Computed values

Compound & Space group & System & Functional & Remark & Result \\
\hline
Pd$_3$Mo & I4/mmm & neutral Mo-site vacancy, 36-atom supercell & mBEEF & - & density of states within about 0.4 eV of the Fermi level 0.724 states/eV per atom \\
MoNb$_4$CN$_4$ & P3m1 & neutral N antisite on the C site, 40-atom supercell & hybrid DFT (HSE06) & - & density of states within about 0.4 eV of the Fermi level 0.072 states/eV per atom \\
MoVTi$_6$C$_4$ & R3m & neutral vanadium interstitial, 24-atom supercell & DFT (LDA) & - & density of states within about 0.4 eV of the Fermi level 0.683 states/eV per atom \\
alpha-Cr & - & Mn on a lattice site, substituted fraction x = 1/32 & r2SCAN+rVV10 & doubtful: the cells may be in different spin or electronic states, so their differences needn't come from the stated change & density of states within about 0.4 eV of the Fermi level 0.268 states/eV per atom \\
ordered Sn$_{0.125}$Ge$_{0.625}$Si$_{0.25}$ & P3m1 & - & hybrid DFT (HSE06) & - & density of states within about 0.4 eV of the Fermi level 0.044 states/eV per atom \\
Al$_7$Ni$_2$Ru$_5$ & P4/mmm & - & hybrid DFT (HSE06) & - & density of states within about 0.4 eV of the Fermi level 0.400 states/eV per atom; shear modulus (Hill average) 119.4 GPa; Young's modulus (Hill average) 299.8 GPa; elastic constant C11 350.5 GPa; elastic constant C12 136.2 GPa; elastic constant C13 124.4 GPa \\
Al$_2$Zn$_4$Ca & I4/mmm & Al-site Tl, substituted fraction x = 1/8 & DFT (LDA) & - & density of states within about 0.4 eV of the Fermi level 0.378 states/eV per atom \\
SnTe$_2$ & P6$_3$mc & Te-site S (site 1 of 2), substituted fraction x = 1/16 & r2SCAN+rVV10 & - & density of states within about 0.4 eV of the Fermi level 0.418 states/eV per atom \\
GeSi3C3Sn & Pm & Sb substituting for Sn, 1 in 4 & PBEsol+D3(BJ) & - & density of states within about 0.4 eV of the Fermi level 0.103 states/eV per atom \\
Ga$_3$IrTa$_2$ & P6$_3$/mmc & neutral Ir-site vacancy, 36-atom supercell & hybrid DFT (HSE06) & doubtful: the average over energy may be far from the value at the Fermi level itself, and can even change the other way & density of states within about 0.4 eV of the Fermi level 0.399 states/eV per atom \\
AlPd & P2$_1$3 & Al-site Co, substituted fraction x = 1/16 & DFT (r2SCAN) & - & density of states within about 0.4 eV of the Fermi level 0.313 states/eV per atom; spin polarisation near the Fermi level -0.95 %; net spin moment of the cell 2.285 μB; largest spin moment on one atom 2.235 μB \\
Cu$_4$CsS$_3$ & P4/mmm & Cu-site Mn, substituted fraction x = 1/16 & DFT (r2SCAN) & - & density of states within about 0.4 eV of the Fermi level 0.453 states/eV per atom; spin polarisation near the Fermi level 13.86 %; net spin moment of the cell 4.101 μB; largest spin moment on one atom 4.032 μB \\
SnInAgZr & Pmmm & - & DFT (r2SCAN) & - & density of states within about 0.4 eV of the Fermi level 0.364 states/eV per atom; energy of mixing from ZrAgIn2 and ZrAgSn2 in the P4/mmm structure -21.43 meV/atom \\
β-FeB$_4$O$_7$ & - & Fe-site Al, substituted fraction x = 1/4 & DFT-PBEsol & - & density of states within about 0.4 eV of the Fermi level 0.184 states/eV per atom; spin polarisation near the Fermi level -99.99 %; net spin moment of the cell 11 μB; largest spin moment on one atom 3.178 μB \\
Ni$_2$MoTi$_3$ & P4/mmm & - & BLYP & - & density of states within about 0.4 eV of the Fermi level 1.111 states/eV per atom \\
Co$_3$MoTi$_2$Si$_3$ & Amm2 & - & DFT (r2SCAN) & - & density of states within about 0.4 eV of the Fermi level 0.709 states/eV per atom \\
tetragonal Cs2TaBrI5 & I4mm & point defect S_Br, site fraction 1/4 & DFT-PBEsol & - & density of states within about 0.4 eV of the Fermi level 0.618 states/eV per atom \\
MoTaS$_4$ & P1 & - & rVV10 & - & density of states within about 0.4 eV of the Fermi level 0.498 states/eV per atom \\
AlIn$_5$N$_5$As & P1 & neutral In-site vacancy (site 1 of 5), 24-atom supercell & DFT (LDA) & doubtful: a missing or small moment may come from starting with too little spin, or none & density of states within about 0.4 eV of the Fermi level 0.238 states/eV per atom \\
V$_3$TiC$_2$P$_2$ & P3m1 & neutral vanadium-site vacancy (site 2 of 3), 32-atom supercell & DFT (r2SCAN) & - & density of states within about 0.4 eV of the Fermi level 0.398 states/eV per atom \\
Ta3MoS6Se2 & Imm2 & - & r2SCAN+SOC & - & density of states within about 0.4 eV of the Fermi level 0.489 states/eV per atom \\
Rh$_2$Ir$_3$ & I4/mmm & neutral Rh-site vacancy, 25-atom supercell & DFT-PBEsol & - & density of states within about 0.4 eV of the Fermi level 1.099 states/eV per atom \\
ZnPt$_4$SrSb & P$\bar{1}$ & neutral Pt-site vacancy (site 2 of 4), 42-atom supercell & r2SCAN+SOC & - & density of states within about 0.4 eV of the Fermi level 0.352 states/eV per atom \\
L12 Ir$_3$Ta & Pm$\bar{3}$m & Ir-site Ag, substituted fraction x = 1/24 & DFT-PBEsol & - & density of states within about 0.4 eV of the Fermi level 0.400 states/eV per atom \\
Pt$_2$KCsO$_4$ & Pm & Cs-site Rb, substituted fraction x = 1/4 & DFT-PBEsol & doubtful: it relaxed to a cell whose proportions differ from the given one's by over 8% & density of states within about 0.4 eV of the Fermi level 0.546 states/eV per atom \\
Al$_2$Ti & I4$_1$/amd & Al-site Cr (next to 8 Al and 4 Ti), substituted fraction x = 1/16 & HSEsol & - & density of states within about 0.4 eV of the Fermi level 0.355 states/eV per atom \\
NbPbO$_3$ & Pm$\bar{3}$m & neutral O-site vacancy, 40-atom supercell & hybrid DFT (HSE06) & - & density of states within about 0.4 eV of the Fermi level 0.190 states/eV per atom \\
In$_2$Pd$_5$Ge & Pbam & - & DFT-PBEsol & - & density of states within about 0.4 eV of the Fermi level 0.365 states/eV per atom \\
Hf$_5$Si$_3$ & P6$_3$/mcm & Si-site Ga, substituted fraction x = 1/12 & MS1 & - & density of states within about 0.4 eV of the Fermi level 0.454 states/eV per atom \\
ZrPt3Al2 & P63/mmc & - & r2SCAN+rVV10 & - & density of states within about 0.4 eV of the Fermi level 0.363 states/eV per atom \\
Sr$_5$Ge$_3$ & I4/mcm & - & HISS & - & density of states within about 0.4 eV of the Fermi level 0.325 states/eV per atom \\
Au$_4$Sr$_2$Ge$_3$As & C222 & - & BEEF-vdW & - & density of states within about 0.4 eV of the Fermi level 0.385 states/eV per atom \\